Calculated properties

monoclinic ordered In0.375Ga0.375Al0.25P in C2, monoclinic was studied in DFT-r2SCAN (remark: doubtful: it includes the strain energy of another functional's geometry), where its alloy formation enthalpy from the Pmm2 parent compounds Ga3AlP4 and In3AlP4 equals 8.973 meV per atom.